{"compound": "2H-tungsten diselenide", "system": "interstitial H atom", "method": "hybrid DFT (HSE06)", "E(+1/0) - E_VBM [eV]": 1.18, "E_CBM - E(+1/0) [eV]": 0.27}
{"compound": "silver mercury tin sulfide (Ag2HgSnS4)", "space_group": "I-42m, No. 121", "system": "S vacancy", "method": "DD-RSH-CAM", "remark": "further charges may be stable", "E(+2/0) - E_VBM [eV]": 0.54, "E_CBM - E(+2/0) [eV]": 0.67}
{"compound": "barium terbium sulfide (BaTb2S4)", "space_group": "Pnma, No. 62", "system": "Cr-for-Tb substitution", "method": "hybrid DFT (HSE06)", "remark": "4f levels left out", "E(0/-1) - E_VBM [eV]": 2.04, "E_CBM - E(0/-1) [eV]": 0.54}
{"compound": "Cu2CdGeSe2S2", "space_group": "Fmm2, No. 42", "system": "Ge vacancy", "method": "hybrid DFT (HSE06)", "E(+2/+1) - E_VBM [eV]": 0.39, "E_CBM - E(+2/+1) [eV]": 0.83, "E(-1/-2) - E_VBM [eV]": 0.86, "E_CBM - E(-1/-2) [eV]": 0.36}
{"compound": "perovskite calcium zirconium sulfide", "space_group": "Pnma, No. 62", "system": "Li-for-Ca substitution", "method": "r2SCAN with HSE06 band edges", "E(+1/-1) - E_VBM [eV]": 0.52, "E_CBM - E(+1/-1) [eV]": 1.51}
{"compound": "HfZrO4", "space_group": "Pc", "system": "Zr vacancy, an ordered alloy", "method": "PBE0", "remark": "v_Zr can rearrange into a lower defect", "E(-2/-4) - E_VBM [eV]": 2.32}
{"compound": "scandium tungsten nitride (ScWN3)", "space_group": "R3c, No. 161", "system": "Eu-for-Sc substitution", "method": "r2SCAN with HSE06 band edges", "remark": "further charges may be stable", "E(0/-1) - E_VBM [eV]": 1.82, "E_CBM - E(0/-1) [eV]": 0.62}
{"compound": "orthorhombic bismuth(III) selenide", "space_group": "Pnma, No. 62", "system": "Nd-for-Bi substitution, 4c lattice site at (0.01, 0.25, 0.17) in reduced coordinates", "method": "hybrid DFT (HSE06)", "remark": "4f levels left out", "E(+2/0) - E_VBM [eV]": 0.54, "E_CBM - E(+2/0) [eV]": 0.99}
{"compound": "zinc-blende ZnS", "space_group": "F-43m", "system": "P on S's site", "method": "hybrid DFT (HSE06)", "E(+1/0) - E_VBM [eV]": 0.52, "E_CBM - E(+1/0) [eV]": 2.85, "E(0/-1) - E_VBM [eV]": 0.90, "E_CBM - E(0/-1) [eV]": 2.47, "experimental value": "ZnS (phase not stated): defect level above the valence band 550 meV, or 0.55 eV (for P, acceptor)"}
{"compound": "baddeleyite-type hafnia", "system": "W-for-Hf substitution complexed with the Hf vacancy", "method": "DFT (r2SCAN)", "remark": "the host may rearrange around W_Hf–v_Hf(+1); W_Hf–v_Hf can rearrange into a lower defect", "E(+1/-2) - E_VBM [eV]": 0.74}
{"compound": "strontium vanadium nitride (Sr2VN3)", "space_group": "C2/c, No. 15", "system": "Si-for-vanadium substitution", "method": "hybrid DFT (HSE06)", "remark": "further charges may be stable", "E(0/-1) - E_VBM [eV]": 0.55, "E_CBM - E(0/-1) [eV]": 1.99}
{"compound": "LaSbS2Br2", "space_group": "P21/c", "system": "Sb on La's site, site 4e at 0.38 0.62 0.26", "method": "r2SCAN+rVV10 with HSE06 band edges", "remark": "further charges may be stable", "E(0/-1) - E_VBM [eV]": 2.15, "E_CBM - E(0/-1) [eV]": 0.84, "E(-1/-2) - E_VBM [eV]": 2.63, "E_CBM - E(-1/-2) [eV]": 0.36}
{"compound": "NaP (sodium monophosphide)", "space_group": "P212121, No. 19", "system": "O-for-P substitution, Wyckoff site 4a, x = 0.15, y = 0.18, z = 0.12", "method": "hybrid DFT (HSE06)", "E(+1/0) - E_VBM [eV]": 0.32, "E_CBM - E(+1/0) [eV]": 1.23, "E(0/-1) - E_VBM [eV]": 0.74, "E_CBM - E(0/-1) [eV]": 0.81}
{"compound": "Hf2ON2", "space_group": "P1, No. 1", "system": "N vacancy, Wyckoff site 1a, x = 0.98, y = 0.2, z = 0.92", "method": "DD-RSH-CAM", "remark": "further charges may be stable", "E(+3/+2) - E_VBM [eV]": 1.55, "E_CBM - E(+3/+2) [eV]": 2.00, "E(+2/+1) - E_VBM [eV]": 2.14, "E_CBM - E(+2/+1) [eV]": 1.41}
{"compound": "zinc beryllium telluride (ZnBeTe2)", "space_group": "Pmn21, No. 31", "system": "N-for-Te substitution, Wyckoff site 2a, x = 0, y = 0.39, z = 0.27", "method": "hybrid DFT (HSE06)", "E(0/-1) - E_VBM [eV]": 0.06, "E_CBM - E(0/-1) [eV]": 2.56}
{"compound": "rubidium samarium oxide (RbSmO2)", "space_group": "R-3m, No. 166", "system": "O vacancy", "method": "hybrid DFT (HSE06)", "remark": "further charges may be stable; 4f levels left out", "E(+2/+1) - E_VBM [eV]": 2.76, "E_CBM - E(+2/+1) [eV]": 2.17, "E(+1/0) - E_VBM [eV]": 4.17, "E_CBM - E(+1/0) [eV]": 0.76}
{"compound": "Si (silicon)", "system": "substitutional Au atom complexed with an interstitial Mn atom", "method": "DFT (r2SCAN)", "remark": "Au_Si–Mn_i(+2) may not be converged; at or just beyond a band edge in HSE06", "E(+2/+1) - E_VBM [eV]": -0.14}
{"compound": "K2Zn(H2P2O7)2·2H2O", "space_group": "P-1", "system": "interstitial Zn", "method": "hybrid DFT (HSE06)", "remark": "further charges may be stable", "E(+2/+1) - E_VBM [eV]": 3.68, "E_CBM - E(+2/+1) [eV]": 3.46, "E(+1/0) - E_VBM [eV]": 4.12, "E_CBM - E(+1/0) [eV]": 3.02}
{"compound": "mercury zinc sulfide (Hg2ZnS3)", "space_group": "Cmc21, No. 36", "system": "S-on-Hg antisite defect", "method": "hybrid DFT (HSE06)", "remark": "further charges may be stable", "E(+2/+1) - E_VBM [eV]": 0.16, "E_CBM - E(+2/+1) [eV]": 1.10, "E(+1/0) - E_VBM [eV]": 0.52, "E_CBM - E(+1/0) [eV]": 0.74}
{"compound": "ordered In0.75Al0.25N", "space_group": "Cm, No. 8", "system": "interstitial H atom", "method": "r2SCAN with HSE06 band edges", "E(+1/0) - E_VBM [eV]": 1.40, "E_CBM - E(+1/0) [eV]": 0.01}
{"compound": "yttrium bismuth oxide (YBiO4)", "space_group": "P2/c, No. 13", "system": "W-for-Bi substitution", "method": "hybrid DFT (HSE06)", "remark": "further charges may be stable", "E(+1/0) - E_VBM [eV]": 2.15, "E_CBM - E(+1/0) [eV]": 0.01}
{"compound": "YAlO3 (yttrium orthoaluminate)", "space_group": "Pnma, No. 62", "system": "Mg-for-Y substitution", "method": "hybrid DFT (HSE06)", "E(+1/-1) - E_VBM [eV]": 0.84, "E_CBM - E(+1/-1) [eV]": 6.59}
{"compound": "zinc indium gallium oxide (Zn3InGaO6)", "space_group": "R3m, No. 160", "system": "Si-for-Ga substitution", "method": "r2SCAN with HSE06 band edges", "E(+1/0) - E_VBM [eV]": 2.77, "E_CBM - E(+1/0) [eV]": 0.03}
{"compound": "corundum (aluminum oxide)", "system": "Si-for-Al substitution complexed with the Al vacancy", "method": "PBE0", "remark": "Si_Al–v_Al can rearrange into a lower defect", "E(+1/0) - E_VBM [eV]": 1.57, "E(0/-1) - E_VBM [eV]": 1.72, "E(-1/-2) - E_VBM [eV]": 2.03}
{"compound": "barium zirconium fluoride (BaZr2F10)", "space_group": "C2/c, No. 15", "system": "F vacancy, 8f site, fractional coordinates 0.15, 0.21, 0.07", "method": "DD-RSH-CAM", "E(+1/0) - E_VBM [eV]": 10.41, "E_CBM - E(+1/0) [eV]": 1.86, "E(0/-1) - E_VBM [eV]": 10.58, "E_CBM - E(0/-1) [eV]": 1.69}
{"compound": "Lu3B5O12", "space_group": "Pmna, No. 53", "system": "C-for-O substitution, at (x, y, z) = (0.25, 0.66, 0.25), Wyckoff 4g", "method": "hybrid DFT (HSE06)", "remark": "further charges may be stable", "E(0/-1) - E_VBM [eV]": 2.71, "E_CBM - E(0/-1) [eV]": 4.46, "E(-1/-2) - E_VBM [eV]": 4.48, "E_CBM - E(-1/-2) [eV]": 2.69}
{"compound": "Mg2Al4Si5O18", "space_group": "Cccm, No. 66", "system": "interstitial H atom", "method": "r2SCAN with HSE06 band edges", "E(+1/-1) - E_VBM [eV]": 4.66, "E_CBM - E(+1/-1) [eV]": 2.06}
{"compound": "post-aragonite barium carbonate", "system": "interstitial O", "method": "hybrid DFT (HSE06)", "remark": "further charges may be stable", "E(0/-1) - E_VBM [eV]": 2.22, "E_CBM - E(0/-1) [eV]": 4.25, "E(-1/-2) - E_VBM [eV]": 2.23, "E_CBM - E(-1/-2) [eV]": 4.24}
{"compound": "cubic yttria", "space_group": "Ia-3, No. 206", "system": "F-for-O substitution complexed with a N-for-O substitution", "method": "hybrid DFT (HSE06)", "E(+3/+1) - E_VBM [eV]": 1.49, "E_CBM - E(+3/+1) [eV]": 4.16, "E(+1/0) - E_VBM [eV]": 2.12, "E_CBM - E(+1/0) [eV]": 3.54, "E(0/-2) - E_VBM [eV]": 5.36, "E_CBM - E(0/-2) [eV]": 0.30}
{"compound": "Nd(IO3)3 (neodymium iodate)", "space_group": "P21/c, No. 14", "system": "interstitial O", "method": "r2SCAN with HSE06 band edges", "remark": "4f levels left out", "E(+2/+1) - E_VBM [eV]": 1.29, "E_CBM - E(+2/+1) [eV]": 3.62, "E(+1/0) - E_VBM [eV]": 1.43, "E_CBM - E(+1/0) [eV]": 3.47, "E(0/-2) - E_VBM [eV]": 2.40, "E_CBM - E(0/-2) [eV]": 2.50}
{"compound": "Cu2CdSiSeS3", "space_group": "Cm", "system": "S vacancy, site 2a at 0.89 0 0.74", "method": "hybrid DFT (HSE06)", "E(+2/0) - E_VBM [eV]": 0.30, "E_CBM - E(+2/0) [eV]": 1.79}
{"compound": "HfOS (hafnium oxysulfide)", "space_group": "P213, No. 198", "system": "S vacancy", "method": "hybrid DFT (HSE06)", "remark": "further charges may be stable", "E(+2/+1) - E_VBM [eV]": 2.37, "E_CBM - E(+2/+1) [eV]": 1.64, "E(+1/0) - E_VBM [eV]": 2.74, "E_CBM - E(+1/0) [eV]": 1.27}